{"compound": "WOBr4", "space_group": "I4", "method": "r2SCAN+rVV10", "remark": "without LO-TO splitting", "highest Γ-point phonon frequency [cm^-1]": 734}
{"compound": "orthorhombic thallium rhenium oxide TlReO4", "space_group": "Pnma", "method": "HSE06", "calculated band gap Eg [eV]": 4.5}